* HgTe₃Zn₂ (space group I2₁2₁2₁): r2SCAN meta-GGA (remark: without LO-TO splitting) maximum zone-center phonon frequency (no LO-TO splitting) 184 cm^-1
* N₂TaTi (space group Pmn2₁): DFT (PBEsol) enthalpy of formation -1.1 eV atom⁻¹
* ScZn2 (space group P6/mmm), -3% biaxial strain in the (0001) plane: HSE06 hybrid DFT mean density of states in a window of roughly ±0.2 eV centred on E_F 0.468 states/eV per atom, avg. Fermi velocity v_F 6.319 10⁵ m/s, E_strained − E_unstrained 23.01 meV atom⁻¹, average in-plane stress (tensile positive) -7.130 GPa
* MgSb₂Sr₂ (space group Cmc2₁), -0.8% [001] uniaxial strain: HSE06 hybrid DFT computed band gap 1.4 eV